PBE+U predicts that ZrTi2Si3O12 (P1) has a volume of 17.2 Å³/atom.